First-principles data

Formula & Space group & Theory & Result \\
\hline
monoclinic K$_2$NaZn$_2$H$_5$C$_4$O$_{14}$ & #14 & r2SCAN+rVV10 & avg. Bader charge (K) 0.89 e; avg. Bader charge (Na) 0.89 e; avg. Bader charge (Zn) 1.41 e; avg. Bader charge (H) 0.64 e; avg. Bader charge (C) 2.36 e; avg. Bader charge (O) -1.30 e \\
trigonal Fe$_2$Ni & #164 & r²SCAN & avg. Bader charge (Fe) 0.12 e; avg. Bader charge (Ni) -0.23 e \\
orthorhombic YSc$_2$As$_3$ & #71 & r²SCAN & avg. Bader charge (Y) 1.80 e; avg. Bader charge (Sc) 1.69 e; avg. Bader charge (As) -1.73 e \\
rhombohedral AgSiP & #160 & r²SCAN & avg. Bader charge (Ag) 0.00 e; avg. Bader charge (Si) 1.52 e; avg. Bader charge (P) -1.52 e \\
monoclinic Y$_6$ON$_5$ & #12 & r²SCAN & avg. Bader charge (Y) 1.92 e; avg. Bader charge (O) -1.54 e; avg. Bader charge (N) -2.00 e \\
Mg2Pd5Al & Pbam & r²SCAN & avg. Bader charge (Mg) 1.61 e; avg. Bader charge (Pd) -1.01 e; avg. Bader charge (Al) 1.82 e \\
La4RuIn & F-43m & r²SCAN & avg. Bader charge (La) 0.80 e; avg. Bader charge (Ru) -1.94 e; avg. Bader charge (In) -1.20 e \\
orthorhombic Fe$_6$Ni$_5$Pd & #65 & r²SCAN & avg. Bader charge (Fe) 0.36 e; avg. Bader charge (Ni) -0.29 e; avg. Bader charge (Pd) -0.71 e \\
monoclinic Ba$_3$Au$_3$In & #12 & r²SCAN & avg. Bader charge (Ba) 1.22 e; avg. Bader charge (Au) -1.20 e; avg. Bader charge (In) -0.05 e \\
monoclinic Rb$_3$Ho$_2$BiS$_6$ & #12 & r2SCAN+rVV10 & avg. Bader charge (Rb) 0.80 e; avg. Bader charge (Ho) 1.97 e; avg. Bader charge (Bi) 1.39 e; avg. Bader charge (S) -1.29 e \\
rhombohedral Ni$_3$Mn$_3$S$_8$ & #166 & r²SCAN & avg. Bader charge (Ni) 0.66 e; avg. Bader charge (Mn) 1.31 e; avg. Bader charge (S) -0.74 e \\
orthorhombic Pd$_5$Bi$_6$ & #71 & r²SCAN & avg. Bader charge (Pd) -0.40 e; avg. Bader charge (Bi) 0.33 e \\
Na3Tl4AgCl8 & R-3m & r2SCAN+rVV10 & avg. Bader charge (Na) 0.88 e; avg. Bader charge (Tl) 0.71 e; avg. Bader charge (Ag) 0.62 e; avg. Bader charge (Cl) -0.76 e \\
Ca6Cr2N6H & R-3 & r²SCAN & avg. Bader charge (Ca) 1.45 e; avg. Bader charge (Cr) 1.21 e; avg. Bader charge (N) -1.72 e; avg. Bader charge (H) -0.80 e \\
tetragonal In$_2$Ga$_9$Sn & #123 & r²SCAN & avg. Bader charge (In) 0.19 e; avg. Bader charge (Ga) -0.05 e; avg. Bader charge (Sn) 0.03 e \\
triclinic C$_{26}$H$_{34}$N$_2$O$_4$ & #1 & r2SCAN+rVV10 & avg. Bader charge (C) 0.16 e; avg. Bader charge (H) 0.04 e; avg. Bader charge (O) -0.97 e; avg. Bader charge (N) -0.76 e \\
hexagonal La$_6$RhTe$_2$ & #189 & r2SCAN+rVV10 & avg. Bader charge (La) 0.82 e; avg. Bader charge (Rh) -1.88 e; avg. Bader charge (Te) -1.51 e \\
rhombohedral Ba$_2$Ag$_2$Zn$_{15}$ & #166 & r²SCAN & avg. Bader charge (Ba) 1.13 e; avg. Bader charge (Ag) -0.31 e; avg. Bader charge (Zn) -0.11 e \\
trigonal SrLaIrO$_6$ & #163 & r²SCAN & avg. Bader charge (Sr) 1.67 e; avg. Bader charge (La) 2.18 e; avg. Bader charge (Ir) 2.42 e; avg. Bader charge (O) -1.05 e \\
tetragonal WMnPt$_2$ & #123 & r²SCAN & avg. Bader charge (W) 0.93 e; avg. Bader charge (Mn) 0.86 e; avg. Bader charge (Pt) -0.90 e \\
trigonal CdPdTeO$_6$ & #163 & r²SCAN & avg. Bader charge (Cd) 1.46 e; avg. Bader charge (Pd) 1.53 e; avg. Bader charge (Te) 3.37 e; avg. Bader charge (O) -1.06 e \\
aluminium arsenide & - & r²SCAN & avg. Bader charge (Al) 2.08 e; avg. Bader charge (As) -2.08 e \\
cubic Y$_4$RuGa$_{12}$ & #229 & r²SCAN & avg. Bader charge (Y) 1.56 e; avg. Bader charge (Ru) -0.88 e; avg. Bader charge (Ga) -0.45 e \\
triclinic Nb$_3$Se$_5$ & #1 & r²SCAN & avg. Bader charge (Nb) 1.42 e; avg. Bader charge (Se) -0.85 e \\
Ti6Pd5Pt & Immm & r²SCAN & avg. Bader charge (Ti) 1.29 e; avg. Bader charge (Pd) -1.21 e; avg. Bader charge (Pt) -1.71 e \\
monoclinic Sc$_2$Pt$_2$Al & #15 & r²SCAN & avg. Bader charge (Sc) 1.64 e; avg. Bader charge (Pt) -2.29 e; avg. Bader charge (Al) 1.31 e \\
orthorhombic ScPd$_4$Pt & #65 & r²SCAN & avg. Bader charge (Sc) 1.69 e; avg. Bader charge (Pd) -0.24 e; avg. Bader charge (Pt) -0.75 e \\
orthorhombic BaCuGa$_3$ & #63 & r²SCAN & avg. Bader charge (Ba) 1.20 e; avg. Bader charge (Cu) -0.44 e; avg. Bader charge (Ga) -0.25 e \\
orthorhombic CuPdO$_2$ & #53 & r2SCAN+U & avg. Bader charge (Cu) 1.13 e; avg. Bader charge (Pd) 0.87 e; avg. Bader charge (O) -1.00 e \\
wurtzite-stannite Cu$_2$CdSiS$_4$ & - & r²SCAN & avg. Bader charge (Cu) 0.54 e; avg. Bader charge (Cd) 0.96 e; avg. Bader charge (Si) 2.63 e; avg. Bader charge (S) -1.17 e \\
monoclinic C$_{10}$H$_{10}$N$_2$ & #4 & r2SCAN+rVV10 & avg. Bader charge (C) 0.20 e; avg. Bader charge (H) 0.05 e; avg. Bader charge (N) -1.27 e \\
tetragonal La$_2$Ir$_4$GaSb$_3$ & #115 & r²SCAN & avg. Bader charge (La) 1.61 e; avg. Bader charge (Ir) -1.16 e; avg. Bader charge (Ga) 0.44 e; avg. Bader charge (Sb) 0.32 e \\